According to r2SCAN meta-GGA, Tiᵢ diffusion in zinc blende SiC (path: the lowest for long-range travel, charge +4) (remark: not checked against measurements) has a lowest eigenvalue of the saddle-point elastic dipole tensor relative to the orientation-averaged ground state (positive for lattice expansion) of -16.4 eV, an intermediate principal value of the saddle-point elastic dipole tensor relative to the orientation-averaged ground state (positive = expansive) of 9.4 eV and a highest principal value of the activation elastic dipole tensor (saddle point minus orientation-averaged ground state, positive for expansion) of 9.4 eV.
At the r2SCAN meta-GGA level, Snᵢ diffusion in HfSiO₄ (I4₁/amd) (path: the lowest for long-range travel along one line, charge +4) (remark: a rival form or path lies close; not checked against measurements) shows a lowest eigenvalue of the saddle-point elastic dipole tensor relative to the orientation-averaged ground state (positive for lattice expansion) of -11.9 eV, an intermediate principal value of the saddle-point elastic dipole tensor relative to the orientation-averaged ground state (positive = expansive) of -1.0 eV and a highest principal value of the activation elastic dipole tensor (saddle point minus orientation-averaged ground state, positive for expansion) of 12.3 eV.
At the r2SCAN meta-GGA level, Feᵢ diffusion in polar orthorhombic HfO₂ (Pca2₁) (path: the lowest for long-range travel along one line, charge +3) (remark: a change of spin could lower the barrier; a rival form or path lies close; the supercell may bias an open shell's anisotropy; not checked against measurements) shows a lowest eigenvalue of the saddle-point elastic dipole tensor relative to the orientation-averaged ground state (positive for lattice expansion) of -14.9 eV, an intermediate principal value of the saddle-point elastic dipole tensor relative to the orientation-averaged ground state (positive = expansive) of -6.8 eV and a highest principal value of the activation elastic dipole tensor (saddle point minus orientation-averaged ground state, positive for expansion) of 10.8 eV.
At the HSE06 hybrid DFT level, Clᵢ diffusion in cubic Y₂O₃ (path: the lowest for long-range travel, charge -1) (remark: a rival form or path lies close; not checked against measurements) shows a lowest eigenvalue of the saddle-point elastic dipole tensor relative to the orientation-averaged ground state (positive for lattice expansion) of -2.1 eV, an intermediate principal value of the saddle-point elastic dipole tensor relative to the orientation-averaged ground state (positive = expansive) of 1.2 eV and a highest principal value of the activation elastic dipole tensor (saddle point minus orientation-averaged ground state, positive for expansion) of 7.1 eV.
According to DFT (PBEsol), Beᵢ diffusion in HfZrO₄ (Pc) (an ordered alloy, path: the lowest for long-range travel along one line, charge +2) (remark: a rival form or path lies close; not checked against measurements) has a lowest eigenvalue of the saddle-point elastic dipole tensor relative to the orientation-averaged ground state (positive for lattice expansion) of -5.2 eV, an intermediate principal value of the saddle-point elastic dipole tensor relative to the orientation-averaged ground state (positive = expansive) of -0.4 eV and a highest principal value of the activation elastic dipole tensor (saddle point minus orientation-averaged ground state, positive for expansion) of 5.0 eV.
According to DD-r2SCAN, the N–vacancy pair moving on the O sublattice in hexagonal La₂O₃ (P3̄m1) (path: the lowest for long-range travel within one plane, charge -1) (remark: a rival form or path lies close; not checked against measurements) has a lowest eigenvalue of the saddle-point elastic dipole tensor relative to the orientation-averaged ground state (positive for lattice expansion) of -0.2 eV, an intermediate principal value of the saddle-point elastic dipole tensor relative to the orientation-averaged ground state (positive = expansive) of 2.2 eV and a highest principal value of the activation elastic dipole tensor (saddle point minus orientation-averaged ground state, positive for expansion) of 3.9 eV.
According to r2SCAN meta-GGA, N migration by the vacancy mechanism in θ-Al2O3 (C2/m) (path: the lowest for long-range travel along one line, on O's site, paired with a vacancy of O, charge +1) (remark: a rival form or path lies close; not checked against measurements) has a lowest eigenvalue of the saddle-point elastic dipole tensor relative to the orientation-averaged ground state (positive for lattice expansion) of -22.4 eV, an intermediate principal value of the saddle-point elastic dipole tensor relative to the orientation-averaged ground state (positive = expansive) of 8.6 eV and a highest principal value of the activation elastic dipole tensor (saddle point minus orientation-averaged ground state, positive for expansion) of 12.3 eV.
According to HSE06 hybrid DFT, Ca migration by the interstitial mechanism in β-Ga2O3 (C2/m) (path: the lowest for long-range travel along one line, charge +2) (remark: a rival form or path lies close; not checked against measurements) has a lowest eigenvalue of the saddle-point elastic dipole tensor relative to the orientation-averaged ground state (positive for lattice expansion) of -9.2 eV, an intermediate principal value of the saddle-point elastic dipole tensor relative to the orientation-averaged ground state (positive = expansive) of 3.2 eV and a highest principal value of the activation elastic dipole tensor (saddle point minus orientation-averaged ground state, positive for expansion) of 14.9 eV.